Calculated properties

Crystal, Case, Theory, Remark, Result
MeNH2 adsorbed on α-cristobalite SiO2(101) with 2.4 OSiMe3 and 2.4 OH per nm², "coverage 0.61 per nm², intact", r2SCAN+rVV10, "distant slab atoms move, so it may depend on the cell's size; one of several forms of this termination", "shortest hydrogen bond donated by surface O-H groups, H···N distance 1.62 Å; maximum adsorption-induced N–H bond length change 0.005 Å; maximum adsorption-induced C–N bond length change 0.004 Å; maximum adsorption-induced C–H bond length change -0.002 Å"
PhSH adsorbed on amorphous Si3N4 with 4.3 NH2 and 4.3 NH per nm², "intact molecule, surface coverage 0.86 nm^-2", r2SCAN+rVV10, "one small patch, and a learned potential made the glass; the surface is metastable, as it has a lower form", shortest H···N hydrogen-bond distance (adsorbate S-H donor) 1.77 Å; maximum adsorption-induced S–H bond length change 0.070 Å; maximum adsorption-induced S–C bond length change 0.011 Å
WCl6 on an amorphous Al2O3 film surface with [OH] = 7.2 nm⁻², "intact molecule, surface coverage 0.90 nm^-2", r2SCAN+rVV10, "one small patch, and a learned potential made the glass; the surface is metastable, as it has a lower form; a bond of the surface opens", "shortest hydrogen bond donated by surface O-H groups, H···Cl distance 2.50 Å; maximum adsorption-induced W–Cl bond length change 0.033 Å"
adsorbed Br atom on Si(100)-2×1 with each dimer capped by one OH and one H and all OH groups along one side of the row, at an adsorbate coverage of 0.85 per square nanometre, r2SCAN+rVV10, "a self-trapped state could be lower; the gap nearly closes, so it's sensitive to the cell and method", "shortest hydrogen bond donated by surface O-H groups, H···Br distance 2.26 Å"